Computed values

Task: estimate the BLYP result for a neutral Nb-on-Hf antisite defect (Nb_Hf) in Al1 Hf1 Nb1 O6 [P4₂nm, No. 102] (36-atom cell, chemical potentials of the pure elements) (remark: doubtful: it includes the strain energy of another functional's geometry).
Answer: ΔEf 2.7 eV

Q: What does r2SCAN+D3(BJ) give for a sheet of S4 Se4 Sn3 Ta1 [Pm, No. 6] (1 layer thick)?
A: The cleavage energy is 0.3 J/m2.

Task: estimate the hybrid DFT (HSE06) result for a (010) film of SrYAuSe3 (about 8 Å thick (on the ordered crystal's own axes), with Te for the outermost Se).
Answer: computed lowest direct bandgap 1.822 eV

Task: estimate the DFT-PBEsol result for a neutral Co-on-Hf antisite defect (Co_Hf) in Co4 Hf1 Y1 [F-43m, No. 216] (periodic cell with 24 atoms) (remark: doubtful: two programs disagree under PBEsol).
Answer: total spin magnetic moment of the cell 15.61 μB

Q: What does DFT-PBEsol give for Bi1 In3 Te4 [I4/mmm, No. 139]?
A: The E_form is -0.2 eV per atom.

Q: What does DFT-PBEsol give for a neutral Co vacancy (next to 6 Co) in Ta4Co7Ag [R-3m] (36-atom cell)?
A: The density of states within about 0.4 eV of the Fermi energy is 1.296 states/eV per atom, the spin polarisation of the electronic states near the Fermi level is -6.32 % and the largest local magnetic moment (spin contribution) is 0.749 μB.

Q: What does MACE-MPA-0 (machine-learned potential) give for Ni2AuCu8 [C2/m]?
A: The min. optical phonon freq. at Γ (imag. as negative) is 92.65 1/cm.

Q: What does MACE-MPA-0 (machine-learned potential) give for a Nb substitutional on vanadium (Nb_V) in Mo1 V1 [Pm-3m, No. 221] (1 out of 16)?
A: The ΔE_sub is 0.3 eV.